[r2SCAN] Ni3MnFe in Cmcm, under 2.5 GPa: largest Mn–ligand distance in the first coordination shell = 2.689 Å, ΔV/V0 = -1.344 %